Si-O bond of Si(OH)₂-O in the Si(OH)₂O(SiH₂O)₃ ring broken by aqueous H₂F₃⁻, as a cluster model of SiO₂, 3 further explicit waters, etchant at 1 mol/L, associative path by r2SCAN-D4/SMD//B3LYP-D4 (remark: this method missed its lab check) -> Gibbs energy barrier at 25 °C (largest rise from the reactants or any minimum reached first) 31.1 kJ/mol, log10 of the Eyring rate per bond in s⁻¹ (25 °C, 1 mol/L of etchant) 7.3
InGaZnO₄ (amorphous, low density, 4.75 g/cm³), O atom (bonded to 2 In and 1 Zn; 2.88 Å from the defect) at an O vacancy holding one H (charge +1; as H on metal; the missing O was bonded to 2 In and 1 Ga; nearest metals Ga at 1.7 Å, In at 2.2 Å, In at 2.3 Å, Ga at 3.0 Å and Zn at 3.1 Å) by LAK on r2SCAN geometries (remark: such values missed their lab check; a learned potential made the glass) -> quadrupole coupling C_Q of ¹⁷O 4.77 MHz
2H-aluminum nitride, Mg_Al-V_Al complex, charge 0, spin 1, about Cs symmetry, nucleus: Al with 4 N at 1.87 to 1.88 Å, 5.11 Å from the atom with the most spin, mean of 2 alike by PBEsol on HSE06 geometries (remark: the ground state is unsure; may be spin-contaminated; the isotropic part lacks core polarization) -> isotropic ²⁷Al hyperfine coupling a -12.2 MHz, axial ²⁷Al hyperfine coupling b (A∥ = a + 2b) 0.56 MHz
monoclinic HfO₂(001) surface after amination, with 3.8 bridging NH₂ per nm² and 3.8 bridging OH per nm², band of the Hf-N stretch of NH bonded to two Hf and Mo (mixed with the antisymmetric Hf-O stretch of OH bonded to two Hf; bend of OH bonded to two Hf and Mo; one mode per cell) at the reacting site after the step N-H* + MoO2Cl2 → N-MoO2Cl* + HCl, 1.1 nm² cell by rev-vdW-DF2 (remark: such values missed their lab check in r2SCAN+rVV10; the product may have lower forms; less sure, as it couples to atoms that were held) -> harmonic wavenumber 595 cm-1